r²SCAN with HSE06 band edges + a polaron self-interaction correction gives hafnium incorporated on the aluminum sublattice in cubic ordered Ga0.25Al0.75P (space group P-43m, no. 215) (ordered phase of the alloy) (remark: this method missed its lab check on levels) a zero phonon line (hole capture at charge 0) of 1.74 eV, a relaxation energy (hole capture at charge 0) of 0.10 eV and an emission width at 300 K (hole capture at charge 0) of 0.17 eV.